Simulation summary

When a Ga atom (bonded to 4 O; 3.09 Å from the defect) at interstitial H (charge +1; as a hydroxyl; nearest metals In at 2.5 Å, Ga at 2.5 Å, Ga at 2.7 Å, Ga at 3.1 Å and Ga at 3.1 Å) in indium gallium oxide (amorphous, 1 In per 1 Ga) is calculated with DFT-r2SCAN (remark: not checked against measurements; a learned potential made the glass; includes a lasting rearrangement of the glass; without the cell's charged background, about 0.2 eV higher per unit of positive charge; with the core hole its sign may differ), the Ga 1s BE shift (initial state only) vs. mean Ga BE of the defect-free film is 0.19 eV and the initial-state contribution to the Ga 1s binding energy shift, referenced to the same atom with no defect present is 0.17 eV.
We ran DFT-r2SCAN on a Ga atom (bonded to 4 O; 3.32 Å from the defect) at interstitial H (charge -1; as H on metal; nearest metals Zn at 1.7 Å, In at 1.9 Å, In at 2.7 Å, In at 3.3 Å and Ga at 3.3 Å) in amorphous indium gallium zinc oxide with an atomic ratio of In:Ga:Zn = 5:1:3 (remark: not checked against measurements; a learned potential made the glass; usually not the lowest form at this charge; without the cell's charged background, about 0.2 eV higher per unit of positive charge; with the core hole its sign may differ) and found that its Ga 1s BE shift (initial state only) vs. mean Ga BE of the defect-free film is 0.08 eV and its initial-state contribution to the Ga 1s binding energy shift, referenced to the same atom with no defect present is -0.03 eV.
When a Ga atom (bonded to 6 O; to 5 O without the defect; 2.56 Å from the defect) at interstitial H (charge +1; as a hydroxyl; nearest metals Zn at 2.3 Å, Ga at 2.5 Å, Ga at 2.6 Å, In at 2.6 Å and In at 2.9 Å) in amorphous indium gallium zinc oxide with an atomic ratio of In:Ga:Zn = 2:1:3 is calculated with DFT-r2SCAN (remark: not checked against measurements; a learned potential made the glass; without the cell's charged background, about 0.2 eV higher per unit of positive charge; with the core hole its sign may differ), the Ga 1s BE shift (initial state only) vs. mean Ga BE of the defect-free film is 0.07 eV and the initial-state contribution to the Ga 1s binding energy shift, referenced to the same atom with no defect present is 0.27 eV.
We ran DFT-r2SCAN on a Ga atom (bonded to 4 O; 2.85 Å from the defect) at an O vacancy holding one H (charge -1; as H on metal; the missing O was bonded to 3 In and 1 Zn; nearest metals In at 2.0 Å, Zn at 2.2 Å, In at 2.3 Å, In at 2.3 Å and Ga at 3.0 Å) in amorphous In-Ga-Zn oxide (In:Ga:Zn = 3:1:1) (remark: not checked against measurements; a learned potential made the glass; it may ionize in a larger cell; metals trap two of the electrons, and in HSE06 such forms are almost never as stable as charge +1; includes a lasting rearrangement of the glass; without the cell's charged background, about 0.2 eV higher per unit of positive charge; with the core hole its sign may differ) and found that its Ga 1s BE shift (initial state only) vs. mean Ga BE of the defect-free film is -0.32 eV and its initial-state contribution to the Ga 1s binding energy shift, referenced to the same atom with no defect present is -0.02 eV.
When a Ga atom (bonded to 4 O; 3.30 Å from the defect) at an O vacancy holding two H (charge 0; as two H on metals; the missing O was bonded to 2 Ga and 1 Zn; nearest metals Ga at 1.8 Å, Ga at 2.1 Å, Zn at 2.1 Å, Ga at 3.5 Å and Zn at 3.7 Å) in gallium zinc oxide (amorphous, 1 Ga per 1 Zn) is calculated with DFT-r2SCAN (remark: not checked against measurements; a learned potential made the glass; with the core hole its sign may differ), the Ga 1s BE shift (initial state only) vs. mean Ga BE of the defect-free film is 0.56 eV and the initial-state contribution to the Ga 1s binding energy shift, referenced to the same atom with no defect present is 0.04 eV.
We ran DFT-r2SCAN on a Ga atom (bonded to 5 O; 3.20 Å from the defect) at an O vacancy (charge +2; the missing O was bonded to 3 Ga; nearest metals Ga at 1.8 Å, Ga at 2.0 Å, Ga at 2.4 Å, Ga at 3.2 Å and Ga at 3.2 Å) in amorphous Ga-Zn oxide (Ga:Zn = 5:1) (remark: not checked against measurements; a learned potential made the glass; without the cell's charged background, about 0.2 eV higher per unit of positive charge; with the core hole its sign may differ) and found that its Ga 1s BE shift (initial state only) vs. mean Ga BE of the defect-free film is 0.25 eV and its initial-state contribution to the Ga 1s binding energy shift, referenced to the same atom with no defect present is -0.12 eV.
When a Ga atom (bonded to 5 O; to 4 O without the defect; 2.59 Å from the defect) at interstitial H (charge +1; as a hydroxyl; nearest metals Zn at 2.6 Å, In at 2.6 Å, Ga at 2.6 Å, In at 2.7 Å and Zn at 2.8 Å) in InGaZnO4 in the amorphous phase is calculated with DFT-r2SCAN (remark: not checked against measurements; a learned potential made the glass; includes a lasting rearrangement of the glass; without the cell's charged background, about 0.2 eV higher per unit of positive charge; with the core hole its sign may differ), the Ga 1s BE shift (initial state only) vs. mean Ga BE of the defect-free film is 0.02 eV and the initial-state contribution to the Ga 1s binding energy shift, referenced to the same atom with no defect present is 0.38 eV.
When a Ga atom (with a share of the trapped electrons; neighbours O at 1.96, 1.96 and 1.99 Å; nearest metal Zn at 2.32 Å; 2.84 Å from the defect) at interstitial H (charge -1; as a hydroxyl; nearest metals In at 2.6 Å, Ga at 2.8 Å, In at 2.9 Å, Ga at 3.0 Å and In at 3.1 Å) in amorphous indium gallium zinc oxide with an atomic ratio of In:Ga:Zn = 2:3:1 is calculated with DFT-r2SCAN (remark: not checked against measurements; a learned potential made the glass; metals trap two of the electrons, and in HSE06 such forms are almost never as stable as charge +1; includes a lasting rearrangement of the glass; without the cell's charged background, about 0.2 eV higher per unit of positive charge; with the core hole its sign may differ), the Ga 1s BE shift (initial state only) vs. mean Ga BE of the defect-free film is -0.12 eV and the initial-state contribution to the Ga 1s binding energy shift, referenced to the same atom with no defect present is -0.27 eV.
We ran DFT-r2SCAN on a Ga atom (bonded to 5 O; 2.85 Å from the defect) at an O vacancy holding two H (charge +2; as one H on metal and a hydroxyl; the missing O was bonded to 3 Ga; nearest metals Ga at 1.8 Å, Ga at 2.3 Å, Ga at 2.7 Å, Ga at 3.0 Å and Ga at 3.0 Å) in indium gallium oxide (amorphous, 1 In per 2 Ga) (remark: not checked against measurements; a learned potential made the glass; without the cell's charged background, about 0.2 eV higher per unit of positive charge; with the core hole its sign may differ) and found that its Ga 1s BE shift (initial state only) vs. mean Ga BE of the defect-free film is 0.30 eV and its initial-state contribution to the Ga 1s binding energy shift, referenced to the same atom with no defect present is 0.01 eV.
We ran DFT-r2SCAN on a Ga atom (bonded to 4 O; 3.71 Å from the defect) at interstitial H (charge -1; as H on metal; nearest metals Ga at 1.6 Å, Zn at 1.8 Å, Ga at 2.9 Å, Ga at 3.2 Å and Zn at 3.2 Å) in gallium zinc oxide (amorphous, 2 Ga per 1 Zn) (remark: not checked against measurements; a learned potential made the glass; usually not the lowest form at this charge; without the cell's charged background, about 0.2 eV higher per unit of positive charge; with the core hole its sign may differ) and found that its Ga 1s BE shift (initial state only) vs. mean Ga BE of the defect-free film is -0.44 eV and its initial-state contribution to the Ga 1s binding energy shift, referenced to the same atom with no defect present is -0.11 eV.
We ran DFT-r2SCAN on a Ga atom (with a share of the trapped electrons; neighbours O at 1.86, 1.88 and 1.96 Å; nearest metal Zn at 2.46 Å; 1.83 Å from the defect) at an O vacancy holding one H (charge -1; as H on metal; the missing O was bonded to 1 Ga and 2 Zn; nearest metals Zn at 1.4 Å, Ga at 1.8 Å, Zn at 2.0 Å, Zn at 3.4 Å and In at 3.6 Å) in amorphous In-Ga-Zn oxide (In:Ga:Zn = 1:1:4) (remark: not checked against measurements; a learned potential made the glass; it may ionize in a larger cell; metals trap two of the electrons, and in HSE06 such forms are almost never as stable as charge +1; without the cell's charged background, about 0.2 eV higher per unit of positive charge; with the core hole its sign may differ) and found that its Ga 1s BE shift (initial state only) vs. mean Ga BE of the defect-free film is -0.68 eV and its initial-state contribution to the Ga 1s binding energy shift, referenced to the same atom with no defect present is -0.15 eV.
When a Ga atom (bonded to 4 O; 2.68 Å from the defect) at interstitial H (charge +1; as a hydroxyl; nearest metals Zn at 2.4 Å, Zn at 2.4 Å, In at 2.5 Å, In at 2.6 Å and Ga at 2.7 Å) in amorphous In-Ga-Zn oxide (In:Ga:Zn = 2:1:2) is calculated with DFT-r2SCAN (remark: not checked against measurements; a learned potential made the glass; without the cell's charged background, about 0.2 eV higher per unit of positive charge; with the core hole its sign may differ), the Ga 1s BE shift (initial state only) vs. mean Ga BE of the defect-free film is 0.44 eV and the initial-state contribution to the Ga 1s binding energy shift, referenced to the same atom with no defect present is 0.24 eV.
When a Ga atom (bonded to 4 O; 3.48 Å from the defect) at interstitial H (charge -1; as H on metal; nearest metals In at 1.8 Å, In at 2.3 Å, Ga at 2.4 Å, Ga at 2.7 Å and Ga at 3.1 Å) in amorphous indium gallium zinc oxide with an atomic ratio of In:Ga:Zn = 1:3:2 is calculated with DFT-r2SCAN (remark: not checked against measurements; a learned potential made the glass; usually not the lowest form at this charge; includes a lasting rearrangement of the glass; without the cell's charged background, about 0.2 eV higher per unit of positive charge; with the core hole its sign may differ), the Ga 1s BE shift (initial state only) vs. mean Ga BE of the defect-free film is -0.23 eV and the initial-state contribution to the Ga 1s binding energy shift, referenced to the same atom with no defect present is -0.12 eV.
We ran DFT-r2SCAN on a Ga atom (bonded to 5 O; 3.70 Å from the defect) at interstitial H (charge -1; as a hydroxyl; nearest metals Zn at 2.2 Å, Ga at 2.2 Å, In at 2.7 Å, Zn at 2.8 Å and Ga at 3.1 Å) in amorphous In-Ga-Zn oxide (In:Ga:Zn = 1:2:1) (remark: not checked against measurements; a learned potential made the glass; metals trap two of the electrons, and in HSE06 such forms are almost never as stable as charge +1; without the cell's charged background, about 0.2 eV higher per unit of positive charge; with the core hole its sign may differ) and found that its Ga 1s BE shift (initial state only) vs. mean Ga BE of the defect-free film is -0.31 eV and its initial-state contribution to the Ga 1s binding energy shift, referenced to the same atom with no defect present is 0.04 eV.
We ran DFT-r2SCAN on a Ga atom (bonded to 4 O; 3.43 Å from the defect) at an O vacancy (charge 0; the missing O was bonded to 4 Zn; nearest metals Zn at 1.7 Å, Zn at 1.8 Å, Zn at 2.0 Å, Zn at 3.1 Å and Zn at 3.3 Å) in gallium zinc oxide (amorphous, 1 Ga per 2 Zn) (remark: not checked against measurements; a learned potential made the glass; with the core hole its sign may differ) and found that its Ga 1s BE shift (initial state only) vs. mean Ga BE of the defect-free film is 0.24 eV and its initial-state contribution to the Ga 1s binding energy shift, referenced to the same atom with no defect present is -0.18 eV.
When a Ga atom (bonded to 4 O; 2.97 Å from the defect) at an O vacancy holding one H (charge +1; as H on metal; the missing O was bonded to 3 In and 1 Zn; nearest metals In at 2.0 Å, Zn at 2.0 Å, In at 2.3 Å, In at 2.4 Å and Ga at 3.2 Å) in amorphous In-Ga-Zn oxide (In:Ga:Zn = 2:1:1) is calculated with DFT-r2SCAN (remark: not checked against measurements; a learned potential made the glass; without the cell's charged background, about 0.2 eV higher per unit of positive charge; with the core hole its sign may differ), the Ga 1s BE shift (initial state only) vs. mean Ga BE of the defect-free film is 0.11 eV and the initial-state contribution to the Ga 1s binding energy shift, referenced to the same atom with no defect present is 0.06 eV.
When a Ga atom (bonded to 6 O; 3.95 Å from the defect) at interstitial H (charge -1; as H on metal; nearest metals Ga at 1.5 Å, In at 2.3 Å, Ga at 2.3 Å, Ga at 3.5 Å and Ga at 3.5 Å) in indium gallium oxide (amorphous, 1 In per 5 Ga) is calculated with DFT-r2SCAN (remark: not checked against measurements; a learned potential made the glass; usually not the lowest form at this charge; includes a lasting rearrangement of the glass; without the cell's charged background, about 0.2 eV higher per unit of positive charge; with the core hole its sign may differ), the Ga 1s BE shift (initial state only) vs. mean Ga BE of the defect-free film is 0.06 eV and the initial-state contribution to the Ga 1s binding energy shift, referenced to the same atom with no defect present is 0.09 eV.
When a Ga atom (neighbours O at 1.84, 1.85 and 1.92 Å; H at 1.55 Å; nearest metal Ga at 2.99 Å; 1.55 Å from the defect) at an O vacancy holding one H (charge -1; as H on metal; the missing O was bonded to 1 In, 1 Ga and 1 Zn; nearest metals Ga at 1.7 Å, In at 2.2 Å, Zn at 2.4 Å, Zn at 3.1 Å and Zn at 3.2 Å) in amorphous indium gallium zinc oxide with an atomic ratio of In:Ga:Zn = 1:1:2 is calculated with DFT-r2SCAN (remark: not checked against measurements; a learned potential made the glass; it may ionize in a larger cell; metals trap two of the electrons, and in HSE06 such forms are almost never as stable as charge +1; without the cell's charged background, about 0.2 eV higher per unit of positive charge; with the core hole its sign may differ), the Ga 1s BE shift (initial state only) vs. mean Ga BE of the defect-free film is 0.14 eV and the initial-state contribution to the Ga 1s binding energy shift, referenced to the same atom with no defect present is 0.33 eV.
When a Ga atom (bonded to 5 O; 3.73 Å from the defect) at an O vacancy (charge 0; the missing O was bonded to 3 Ga; nearest metals Ga at 1.6 Å, Ga at 1.7 Å, Ga at 1.8 Å, Ga at 3.2 Å and Ga at 3.4 Å) in Ga2O3 in the amorphous phase is calculated with DFT-r2SCAN (remark: not checked against measurements; a learned potential made the glass; with the core hole its sign may differ), the Ga 1s BE shift (initial state only) vs. mean Ga BE of the defect-free film is -0.06 eV and the initial-state contribution to the Ga 1s binding energy shift, referenced to the same atom with no defect present is -0.04 eV.
When a Ga atom (bonded to 5 O; 3.63 Å from the defect) at an O vacancy holding one H (charge -1; as H on metal; the missing O was bonded to 1 In and 2 Ga; nearest metals In at 1.8 Å, Ga at 1.8 Å, Ga at 2.4 Å, Ga at 3.2 Å and Ga at 3.3 Å) in amorphous indium gallium zinc oxide with an atomic ratio of In:Ga:Zn = 1:4:1 is calculated with DFT-r2SCAN (remark: not checked against measurements; a learned potential made the glass; metals trap two of the electrons, and in HSE06 such forms are almost never as stable as charge +1; without the cell's charged background, about 0.2 eV higher per unit of positive charge; with the core hole its sign may differ), the Ga 1s BE shift (initial state only) vs. mean Ga BE of the defect-free film is -0.33 eV and the initial-state contribution to the Ga 1s binding energy shift, referenced to the same atom with no defect present is -0.01 eV.
When a Ga atom (bonded to 4 O; 3.60 Å from the defect) at an O vacancy holding two H (charge +2; as one H on metal and a hydroxyl; the missing O was bonded to 2 Ga and 1 Zn; nearest metals Ga at 1.7 Å, Zn at 2.0 Å, Ga at 2.9 Å, Zn at 3.0 Å and Ga at 3.3 Å) in amorphous Ga-Zn oxide (Ga:Zn = 1:5) is calculated with DFT-r2SCAN (remark: not checked against measurements; a learned potential made the glass; without the cell's charged background, about 0.2 eV higher per unit of positive charge; with the core hole its sign may differ), the Ga 1s BE shift (initial state only) vs. mean Ga BE of the defect-free film is 0.24 eV and the initial-state contribution to the Ga 1s binding energy shift, referenced to the same atom with no defect present is 0.10 eV.